First-principles data

Ge–N bond scission in Ge(OH)3-NHGe(OH)3 (oxidized Ge nitride surface cluster) by aqueous H2O2 with retention of the O–O bond (3 further explicit waters, etchant at 1 mol/L, associative path) was studied in ωB97M-V/SMD//B3LYP-D4 (remark: this method missed its lab check), where its ΔE_elec of the reactant complex vs. separated reactants equals -63.6 kJ mol⁻¹, its electronic energy of the first transition structure (Ge–O formation accompanied by H transfer) measured from the reactants at infinite separation equals -22.2 kJ mol⁻¹, its first-intermediate (adduct) electronic energy relative to the free reactants equals -21.9 kJ mol⁻¹, its ΔE_elec of the H-transfer transition state TS2 vs. separated reactants equals -6.0 kJ mol⁻¹, its electronic energy of the second reaction intermediate (adduct) measured from the reactants at infinite separation equals -67.3 kJ mol⁻¹ and its electronic energy of the third saddle point (Ge-N breaking) relative to the separated-reactant limit equals -40.7 kJ mol⁻¹.
Within ωB97M-V/SMD//B3LYP-D4, the breaking of the Ge-Si bond in a cluster model of SiGe, Ge(OH)2F-SiH3, on reaction with OH⁻ in the aqueous phase (3 further explicit waters, etchant at 1 mol/L, associative path) (remark: this method missed its lab check) is found to have a ΔE_elec of the reactant complex vs. separated reactants of -73.5 kJ mol⁻¹, an electronic energy of the first transition structure (Ge–O formation accompanied by H transfer) measured from the reactants at infinite separation of -48.1 kJ mol⁻¹, an electronic energy of the intermediate adduct with respect to the isolated reactants of -107.1 kJ mol⁻¹, an electronic energy of TS2 (Ge-Si bond cleavage and H transfer) relative to the separated reactants of 29.8 kJ mol⁻¹ and a product complex (PC) electronic energy relative to infinitely separated reactants of -128.6 kJ mol⁻¹.
Within ωB97M-V/SMD//B3LYP-D4, F⁻-mediated splitting of Si(OSiH3)2(OCH3)-OSiH3 (SiO2 model cluster) at its Si–O bond under aqueous conditions (3 further explicit waters, etchant at 1 mol/L, associative path) (remark: this method missed its lab check) is found to have a ΔE_elec of the reactant complex vs. separated reactants of -33.7 kJ mol⁻¹, an electronic energy of the first transition state (Si-F bond formation) relative to the separated reactants of -44.5 kJ mol⁻¹, an electronic energy of the intermediate adduct with respect to the isolated reactants of -59.8 kJ mol⁻¹, an electronic energy of TS2 (Si-O bond cleavage) relative to the separated reactants of -2.6 kJ mol⁻¹ and a product complex (PC) electronic energy relative to infinitely separated reactants of -57.9 kJ mol⁻¹.
Within ωB97M-V/SMD//B3LYP-D4, the solution-phase oxidation by HO2⁻ of the Ge–Si linkage in GeH(GeH3)(SiH3)–SiH3 (a cluster mimicking SiGe, with water as solvent) (3 further explicit waters, etchant at 1 mol/L, multistep oxidation) (remark: this method missed its lab check) is found to have a ΔE_elec of the reactant complex vs. separated reactants of -26.7 kJ mol⁻¹, an electronic energy of the first transition state (Si-O bond formation) relative to the separated reactants of -27.5 kJ mol⁻¹, an electronic energy of the first intermediate relative to the separated reactants (with the bond whole) of -45.0 kJ/mol, an electronic energy of the second intermediate relative to the separated reactants (with the bond broken and nothing in its place) of -56.2 kJ/mol, an electronic energy of the third transition state relative to the separated reactants (Ge-O forms and O-O breaks) of -14.8 kJ/mol and a product complex (PC) electronic energy relative to infinitely separated reactants of -469.7 kJ mol⁻¹.
Within ωB97M-V/SMD//B3LYP-D4, the aqueous oxidation of the Si-Sb bond of SiH2(OH)-SbH2 (a cluster model of antimony-doped silicon) by H2O2 (3 further explicit waters, etchant at 1 mol/L, multistep oxidation) (remark: this method missed its lab check) is found to have a ΔE_elec of the reactant complex vs. separated reactants of -33.8 kJ mol⁻¹, an electronic energy of the first transition structure (Si–O formation accompanied by H transfer) measured from the reactants at infinite separation of 23.3 kJ mol⁻¹, a first-intermediate (adduct) electronic energy relative to the free reactants of 18.4 kJ mol⁻¹, an electronic energy of TS2 (Si-Sb bond cleavage) relative to the separated reactants of 27.3 kJ mol⁻¹, an electronic energy of IM2 (bond cleaved, new group attached to the centre) with respect to the isolated reactants of 10.4 kJ mol⁻¹ and an electronic energy of the third transition state relative to the separated reactants (Sb-O forms, O-O breaks and H transfer) of 35.2 kJ/mol.
Within ωB97M-V/SMD//B3LYP-D4, the aqueous cleavage of the Si-Si bond of SiH2-SiH2 in the ring SiH2(SiH2)3 (a cluster model of amorphous silicon) by HF (3 further explicit waters, etchant at 1 mol/L, associative path) (remark: this method missed its lab check) is found to have a ΔE_elec of the reactant complex vs. separated reactants of -21.8 kJ mol⁻¹, a TS1 electronic energy relative to infinitely separated reactants (Si-F bond forming, 2 H transfers) of 20.2 kJ mol⁻¹, a first-intermediate (adduct) electronic energy relative to the free reactants of 19.2 kJ mol⁻¹, a relative electronic energy of TS2 (Si–Si scission, separated reactants = 0) of 22.5 kJ mol⁻¹, an electronic energy of IM2 (bond cleaved, new group attached to the centre) with respect to the isolated reactants of 13.5 kJ mol⁻¹ and a ΔE(TS3) vs. separated reactants (2 H transfers) of 13.1 kJ mol⁻¹.
Within ωB97M-V/SMD//B3LYP-D4, the H3PO4-induced splitting of the Si–N bond in a water-solvated silicon nitride cluster (SiF3-NH2) (3 further explicit waters, etchant at 1 mol/L, associative path) (remark: this method missed its lab check) is found to have a ΔE_elec of the reactant complex vs. separated reactants of -28.8 kJ mol⁻¹, a first-intermediate (adduct) electronic energy relative to the free reactants of -55.3 kJ mol⁻¹, a ΔE_elec of the H-transfer transition state TS2 vs. separated reactants of -49.7 kJ mol⁻¹, an electronic energy of the second reaction intermediate (adduct) measured from the reactants at infinite separation of -111.4 kJ mol⁻¹, a TS3 electronic energy referenced to the free reactants (Si-O bond-forming step) of -89.1 kJ mol⁻¹ and an electronic energy of the third intermediate (an adduct) with respect to the isolated reactants of -140.6 kJ mol⁻¹.
the breaking of the Ge-Si bond in a cluster model of SiGe, Ge(OH)2F-SiH3, on reaction with HF2⁻ in the aqueous phase (3 further explicit waters, etchant at 1 mol/L, associative path) was studied in ωB97M-V/SMD//B3LYP-D4 (remark: this method missed its lab check), where its ΔE_elec of the reactant complex vs. separated reactants equals -49.8 kJ mol⁻¹, its electronic energy of the first transition structure (Ge–F formation accompanied by H transfer) measured from the reactants at infinite separation equals -37.4 kJ mol⁻¹, its first-intermediate (adduct) electronic energy relative to the free reactants equals -60.3 kJ mol⁻¹, its electronic energy of the second transition state relative to the separated reactants (Ge-F forms and H transfer) equals -12.3 kJ/mol, its electronic energy of the second reaction intermediate (adduct) measured from the reactants at infinite separation equals -49.4 kJ mol⁻¹ and its electronic energy of the third saddle point (Ge-Si breaking) relative to the separated-reactant limit equals 89.7 kJ mol⁻¹.
Within ωB97M-V/SMD//B3LYP-D4, water-induced Si–O bond scission of Si(OH)3-OH in aqueous medium (3 further explicit waters, in pure water, associative path) (remark: this method missed its lab check) is found to have a ΔE_elec of the reactant complex vs. separated reactants of -37.4 kJ mol⁻¹, an electronic energy of the first transition state (Si-O bond formation) relative to the separated reactants of -0.1 kJ mol⁻¹, a first-intermediate (adduct) electronic energy relative to the free reactants of -3.8 kJ mol⁻¹, an electronic energy of the second transition state (2 hydrogen transfers) with respect to the isolated reactants of 33.1 kJ mol⁻¹, an electronic energy of the second reaction intermediate (adduct) measured from the reactants at infinite separation of 27.8 kJ mol⁻¹ and a ΔE(TS3) vs. separated reactants (2 H transfers) of 32.8 kJ mol⁻¹.
the aqueous cleavage of the Al-O bond of Al(OH)2(H2O)-OSi(OH)3 (a cluster model of a silicate of Al) by oxalic acid (3 further explicit waters, etchant at 1 mol/L, a path on which the metal first binds the new group) was studied in ωB97M-V/SMD//B3LYP-D4 (remark: this method missed its lab check; includes the metal's uptake of water; the metal may hold too few waters; forms with a further bridge, which can be much lower, were left out), where its ΔE_elec of the reactant complex vs. separated reactants equals -109.3 kJ mol⁻¹, its electronic energy of the first transition state (Al-O bond formation) relative to the separated reactants equals -73.3 kJ mol⁻¹, its relative electronic energy of IM1 with the bond uncleaved and a new non-water group on the metal center (separated reactants as zero) equals -128.0 kJ mol⁻¹, its relative electronic energy of TS2 (Al–O bond forming, separated reactants = 0) equals -104.3 kJ mol⁻¹, its electronic energy, with respect to the isolated reactants, of the second intermediate with the bond unbroken and a new group other than H2O bound to the metal centre equals -178.5 kJ mol⁻¹ and its third-step (H transfer) transition-state electronic energy relative to the reactants at infinite separation equals -122.5 kJ mol⁻¹.
the aqueous cleavage of the Si-N bond of Si(OSi(OH)3)(OH)2-NHSiH3 (a cluster model of nitride with silica on it) by OH⁻ (3 further explicit waters, etchant at 1 mol/L, associative path) was studied in ωB97M-V/SMD//B3LYP-D4 (remark: this method missed its lab check), where its ΔE_elec of the reactant complex vs. separated reactants equals -109.9 kJ mol⁻¹, its electronic energy of the first transition structure (Si–O formation accompanied by H transfer) measured from the reactants at infinite separation equals -70.4 kJ mol⁻¹, its first-intermediate (adduct) electronic energy relative to the free reactants equals -96.3 kJ mol⁻¹, its ΔE_elec of the H-transfer transition state TS2 vs. separated reactants equals -62.6 kJ mol⁻¹, its electronic energy of the second reaction intermediate (adduct) measured from the reactants at infinite separation equals -100.4 kJ mol⁻¹ and its electronic energy of the third saddle point (Si-N breaking) relative to the separated-reactant limit equals -98.5 kJ mol⁻¹.
Within ωB97M-V/SMD//B3LYP-D4, the aqueous cleavage of the Si-Si bond of SiH-Si at a corner of a ten-atom cage cut from silicon and capped with H, as on a (111) face (a cluster model of silicon) by HF (3 further explicit waters, etchant at 1 mol/L, associative path) (remark: this method missed its lab check) is found to have a ΔE_elec of the reactant complex vs. separated reactants of -22.1 kJ mol⁻¹, a TS1 electronic energy relative to infinitely separated reactants (Si-F bond forming, 2 H transfers) of 34.8 kJ mol⁻¹, an electronic energy of the second transition state relative to the separated reactants (Si-Si breaks and H transfer) of 79.6 kJ/mol and a product complex (PC) electronic energy relative to infinitely separated reactants of -56.3 kJ mol⁻¹.
Within ωB97M-V/SMD//B3LYP-D4, the hafnium silicate model compound Si(OH)3-OHf(OH)3 undergoing Si–O cleavage by OH⁻ in aqueous medium (3 further explicit waters, etchant at 1 mol/L, associative path) (remark: this method missed its lab check; includes the metal's uptake of water; the metal may hold too few waters; forms with a further bridge, which can be much lower, were left out) is found to have a ΔE_elec of the reactant complex vs. separated reactants of -184.0 kJ mol⁻¹, an electronic energy of the first transition state (Si-O bond formation) relative to the separated reactants of -100.8 kJ mol⁻¹, a first-intermediate (adduct) electronic energy relative to the free reactants of -111.1 kJ mol⁻¹, a ΔE_elec of the H-transfer transition state TS2 vs. separated reactants of -110.8 kJ mol⁻¹, an electronic energy of the second reaction intermediate (adduct) measured from the reactants at infinite separation of -144.3 kJ mol⁻¹ and an electronic energy of the third saddle point (Si-O breaking) relative to the separated-reactant limit of -130.1 kJ mol⁻¹.
aqueous acid attack by H3O⁺ on cluster-modeled V2O5 (VO(OH)2-OVO(OH)2) with hydrolytic V-O bond rupture (3 further explicit waters, etchant at 1 mol/L, hydrolysis) was studied in ωB97M-V/SMD//B3LYP-D4 (remark: this method missed its lab check; probably too high, as the hydronium must stay beside the bond; includes the metal's uptake of water; the metal may hold too few waters; forms with a further bridge, which can be much lower, were left out), where its ΔE_elec of the reactant complex vs. separated reactants equals -36.8 kJ mol⁻¹, its ΔE_elec(TS, V–O cleavage) vs. separated reactants equals 0.3 kJ mol⁻¹ and its product complex (PC) electronic energy relative to infinitely separated reactants equals -20.4 kJ mol⁻¹.
the aqueous cleavage of the Zr-O bond of Zr(OH)2F-OZr(OH)3 (a cluster model of ZrO2) by H2O2 (keeping its O-O bond) (3 further explicit waters, etchant at 1 mol/L, a path on which the metal first binds the new group) was studied in ωB97M-V/SMD//B3LYP-D4 (remark: this method missed its lab check; includes the metal's uptake of water; the metal may hold too few waters; forms with a further bridge, which can be much lower, were left out), where its ΔE_elec of the reactant complex vs. separated reactants equals -129.1 kJ mol⁻¹, its relative electronic energy of IM1 with the bond uncleaved and a new non-water group on the metal center (separated reactants as zero) equals -129.3 kJ mol⁻¹, its ΔE_elec of the H-transfer transition state TS2 vs. separated reactants equals -119.1 kJ mol⁻¹, its electronic energy, with respect to the isolated reactants, of the second intermediate with the bond unbroken and a new group other than H2O bound to the metal centre equals -167.5 kJ mol⁻¹, its electronic energy of the third saddle point (Zr-O breaking) relative to the separated-reactant limit equals -84.7 kJ mol⁻¹ and its product complex (PC) electronic energy relative to infinitely separated reactants equals -129.6 kJ mol⁻¹.
the SiON wet-etch step in which HF2⁻ cleaves the Si-N bond of the model cluster Si(OSiH3)(NH2)2-NHSiH3 in water (3 further explicit waters, etchant at 1 mol/L, associative path) was studied in ωB97M-V/SMD//B3LYP-D4 (remark: this method missed its lab check), where its ΔE_elec of the reactant complex vs. separated reactants equals -42.9 kJ mol⁻¹, its electronic energy of the first transition state (Si-F bond formation) relative to the separated reactants equals -36.8 kJ mol⁻¹, its first-intermediate (adduct) electronic energy relative to the free reactants equals -114.7 kJ mol⁻¹, its ΔE_elec of the H-transfer transition state TS2 vs. separated reactants equals -28.2 kJ mol⁻¹, its electronic energy of the second reaction intermediate (adduct) measured from the reactants at infinite separation equals -31.3 kJ mol⁻¹ and its third-step (H transfer) transition-state electronic energy relative to the reactants at infinite separation equals -26.6 kJ mol⁻¹.
the aqueous cleavage of the Sn-O bond of Sn(CH3)(OH)2-OSn(OH)2CH3 (a cluster model of a tin-oxo resist) by H2O2 (keeping its O-O bond) (3 further explicit waters, etchant at 1 mol/L, a path on which the metal first binds the new group) was studied in ωB97M-V/SMD//B3LYP-D4 (remark: this method missed its lab check; includes the metal's uptake of water; the metal may hold too few waters; forms with a further bridge, which can be much lower, were left out), where its ΔE_elec of the reactant complex vs. separated reactants equals -80.2 kJ mol⁻¹, its TS1 electronic energy relative to infinitely separated reactants (Sn-O bond forming, 2 H transfers) equals -50.3 kJ mol⁻¹, its relative electronic energy of IM1 with the bond uncleaved and a new non-water group on the metal center (separated reactants as zero) equals -85.6 kJ mol⁻¹, its electronic energy of the second transition state (2 hydrogen transfers) with respect to the isolated reactants equals -41.3 kJ mol⁻¹, its electronic energy, with respect to the isolated reactants, of the second intermediate with the bond unbroken and a new group other than H2O bound to the metal centre equals -70.3 kJ mol⁻¹ and its electronic energy of the third saddle point (Sn-O breaking) relative to the separated-reactant limit equals -49.1 kJ mol⁻¹.
Within ωB97M-V/SMD//B3LYP-D4, the aqueous cleavage of the B-O bond of B(OH)2-OPO(OH)2 (a cluster model of borophosphosilicate glass) by water (helped by H3PO4) (3 further explicit waters, etchant at 1 mol/L, associative path) (remark: this method missed its lab check) is found to have a ΔE_elec of the reactant complex vs. separated reactants of -62.4 kJ mol⁻¹, an electronic energy of the first transition state (B-O bond formation) relative to the separated reactants of -49.0 kJ mol⁻¹, a first-intermediate (adduct) electronic energy relative to the free reactants of -77.8 kJ mol⁻¹, a ΔE_elec of the H-transfer transition state TS2 vs. separated reactants of -63.6 kJ mol⁻¹, an electronic energy of the second reaction intermediate (adduct) measured from the reactants at infinite separation of -62.6 kJ mol⁻¹ and an electronic energy of the third saddle point (B-O breaking) relative to the separated-reactant limit of -48.7 kJ mol⁻¹.
Within ωB97M-V/SMD//B3LYP-D4, the aqueous cleavage of the B-N bond of B(OH)2-NHB(NH2)2 (a cluster model of boron nitride) by HF with H3O⁺ (3 further explicit waters, etchant at 1 mol/L, its parts already together, associative path) (remark: this method missed its lab check) is found to have a ΔE_elec of the reactant complex vs. separated reactants of -90.7 kJ mol⁻¹, an electronic energy of the first transition structure (B–F formation accompanied by H transfer) measured from the reactants at infinite separation of -64.6 kJ mol⁻¹, a first-intermediate (adduct) electronic energy relative to the free reactants of -83.6 kJ mol⁻¹, a ΔE_elec of the H-transfer transition state TS2 vs. separated reactants of -66.0 kJ mol⁻¹, an electronic energy of the second reaction intermediate (adduct) measured from the reactants at infinite separation of -107.7 kJ mol⁻¹ and an electronic energy of the third saddle point (B-N breaking) relative to the separated-reactant limit of -101.6 kJ mol⁻¹.
Within ωB97M-V/SMD//B3LYP-D4, the aqueous cleavage of the Si-N bond of Si(NH2)3-NHSi(CH3)3 (a cluster model of SiCN) by H3PO4 (3 further explicit waters, etchant at 1 mol/L, associative path) (remark: this method missed its lab check) is found to have a ΔE_elec of the reactant complex vs. separated reactants of -90.8 kJ mol⁻¹, an electronic energy of the first transition state (Si-O bond formation) relative to the separated reactants of -83.5 kJ mol⁻¹, a first-intermediate (adduct) electronic energy relative to the free reactants of -89.3 kJ mol⁻¹, an electronic energy of the second transition state (2 hydrogen transfers) with respect to the isolated reactants of -89.0 kJ mol⁻¹, an electronic energy of the second reaction intermediate (adduct) measured from the reactants at infinite separation of -138.5 kJ mol⁻¹ and a third-step (H transfer) transition-state electronic energy relative to the reactants at infinite separation of -129.7 kJ mol⁻¹.
the aqueous cleavage of the Si-F bond of Si(OSiH3)3-F (a cluster model of fluorinated SiO2) by NH3 (3 further explicit waters, etchant at 1 mol/L, associative path) was studied in ωB97M-V/SMD//B3LYP-D4 (remark: this method missed its lab check), where its ΔE_elec of the reactant complex vs. separated reactants equals -33.5 kJ mol⁻¹, its electronic energy of the first transition state (Si-N bond formation) relative to the separated reactants equals -13.7 kJ mol⁻¹, its electronic energy of the intermediate adduct with respect to the isolated reactants equals -53.2 kJ mol⁻¹, its electronic energy of TS2 (Si-F bond cleavage) relative to the separated reactants equals 6.3 kJ mol⁻¹ and its product complex (PC) electronic energy relative to infinitely separated reactants equals -14.0 kJ mol⁻¹.
the aqueous cleavage of the Si-O bond of SiF3-OB(OH)3⁻ (a cluster model of borosilicate glass) by H3PO4 (3 further explicit waters, etchant at 1 mol/L, associative path) was studied in ωB97M-V/SMD//B3LYP-D4 (remark: this method missed its lab check), where its ΔE_elec of the reactant complex vs. separated reactants equals -73.0 kJ mol⁻¹, its electronic energy of the first transition state (Si-O bond formation) relative to the separated reactants equals -61.8 kJ mol⁻¹, its first-intermediate (adduct) electronic energy relative to the free reactants equals -80.7 kJ mol⁻¹, its ΔE_elec of the H-transfer transition state TS2 vs. separated reactants equals -53.0 kJ mol⁻¹, its electronic energy of the second reaction intermediate (adduct) measured from the reactants at infinite separation equals -68.9 kJ mol⁻¹ and its TS3 electronic energy referenced to the free reactants (Si-O bond-forming step) equals -57.4 kJ mol⁻¹.
Si–N bond cleavage in Si(NHSiH3)3-NH2 (a silicon nitride cluster model) by OH⁻ with N(CH3)4⁺ in aqueous solution (3 further explicit waters, etchant at 1 mol/L, its parts already together, associative path) was studied in ωB97M-V/SMD//B3LYP-D4 (remark: this method missed its lab check), where its ΔE_elec of the reactant complex vs. separated reactants equals -44.6 kJ mol⁻¹, its electronic energy of the first transition state (Si-O bond formation) relative to the separated reactants equals -25.5 kJ mol⁻¹, its first-intermediate (adduct) electronic energy relative to the free reactants equals -64.1 kJ mol⁻¹, its ΔE_elec of the H-transfer transition state TS2 vs. separated reactants equals -35.9 kJ mol⁻¹, its electronic energy of the second reaction intermediate (adduct) measured from the reactants at infinite separation equals -76.9 kJ mol⁻¹ and its electronic energy of the third saddle point (Si-N breaking) relative to the separated-reactant limit equals -73.1 kJ mol⁻¹.
Si–N bond cleavage by F⁻ in the silicon nitride cluster model Si(NHSiH3)3-NH2 in aqueous solution (3 further explicit waters, etchant at 1 mol/L, associative path) was studied in ωB97M-V/SMD//B3LYP-D4 (remark: this method missed its lab check), where its ΔE_elec of the reactant complex vs. separated reactants equals -43.4 kJ mol⁻¹, its electronic energy of the first transition state (Si-F bond formation) relative to the separated reactants equals -25.8 kJ mol⁻¹, its first-intermediate (adduct) electronic energy relative to the free reactants equals -42.2 kJ mol⁻¹, its ΔE_elec of the H-transfer transition state TS2 vs. separated reactants equals -34.3 kJ mol⁻¹, its electronic energy of the second reaction intermediate (adduct) measured from the reactants at infinite separation equals -50.9 kJ mol⁻¹ and its electronic energy of the third saddle point (Si-N breaking) relative to the separated-reactant limit equals -8.0 kJ mol⁻¹.